Computed values

- RaAs2O6 (P-31m), (10-11) surface, 7.0 Å film: HSE06 theoretical bandgap energy 5.04 eV
- CuTaNbSb3 (I212121): HSE06 theoretical bandgap energy 0.00 eV
- Al4PAsSb2 (P3m1), (11-20) surface, 4.1 Å film: HISS theoretical bandgap energy 2.61 eV
- Rh5Pt2 (I4/mmm), (100) surface, 5.4 Å film: r2SCAN theoretical bandgap energy 0.00 eV
- Al2Si2O7, (010) thin film, slab thickness of about 12 Å, indexed in the ordered cell, Al atoms nearest the surface replaced with In: HSE06 theoretical bandgap energy 4.35 eV
- GeSSe (P21/c): LC-ωPBE theoretical bandgap energy 7.29 eV
- ZrTiAs2TeSe (Imm2): r2SCAN theoretical bandgap energy 0.00 eV
- Fe8Pt (I4/mmm), (100) surface, 17.1 Å film: HSE06 theoretical bandgap energy 0.00 eV
- Ag4Al5 (100) (P-1), 16.1 Å thick layer: HSE12 theoretical bandgap energy 0.00 eV
- Sr2CaGa2Ge2 (Immm), (010) surface, 6.9 Å film: r²SCAN+SOC theoretical bandgap energy 0.00 eV
- TaAu2Cu, (110) thin film, roughly 8 Å in thickness, outermost Au sites occupied by Pd: HSE06 theoretical bandgap energy 0.00 eV
- MnAg3Se4 (I-42m), (100) surface, 14.6 Å film: HSE06 theoretical bandgap energy 0.00 eV
- MgRh3In2 (110) (P4/mmm), 4.5 Å thick layer: r2SCAN theoretical bandgap energy 0.00 eV
- BaAg2GeS4 (001) (I222), 15.9 Å thick layer: HSE12 theoretical bandgap energy 2.44 eV; vs expt.: bulk BaAg2GeS4 (tetragonal, I-42m): band gap 2.12 eV
- Mg5La2Y (I4/mmm): HSE06 theoretical bandgap energy 0.00 eV
- CsPdBr3 (010) (C2/m), 5.4 Å thick layer: HSE12+SOC theoretical bandgap energy 3.49 eV
- Ta2WTe6 (C2/m): rev-vdW-DF2 theoretical bandgap energy 0.00 eV
- Cu2W2O7 (P-1): HSE06 theoretical bandgap energy 1.79 eV
- Mo4Cr (110) (I4/m), 14.6 Å thick layer: PBEsol theoretical bandgap energy 0.00 eV
- MnSbTe (P3m1), atomically thin sheet, 1L: rVV10 theoretical bandgap energy 0.00 eV
- ZnCdHg2Te4 (Cm): optPBE-vdW theoretical bandgap energy 0.00 eV
- Pt4AgZn5 (P4/mmm): LDA theoretical bandgap energy 0.00 eV
- Rh5Ge3, (100) film, about 14 Å thick, with Pd for the outermost Rh: HSE06 theoretical bandgap energy 0.00 eV
- ZnCd3Hg6S2Te8 (Cm): r2SCAN theoretical bandgap energy 0.00 eV
- InAl3As2Sb2 (11-20) (P3m1), 8.5 Å thick layer: PBEsol theoretical bandgap energy 1.11 eV
- Ba2UCoO6 (Fm-3m): PBEsol+U (remark: doubtful) theoretical bandgap energy 0.00 eV
- Ag2In2STeSe2 (C2): HSE06 theoretical bandgap energy 1.05 eV
- HgAs2 (10-11) (P-3m1), 5.6 Å thick layer: PBEsol theoretical bandgap energy 0.00 eV
- MnTiF6 (Fm-3m): HISS theoretical bandgap energy 4.88 eV
- Ag3BrI2 (Imm2): HSE06 theoretical bandgap energy 2.43 eV
- Pb2Cd6Se4TeS3 (Fmm2): HSE06 theoretical bandgap energy 1.70 eV
- Mg2ZnCdS4 (Cm): HSE06 theoretical bandgap energy 3.35 eV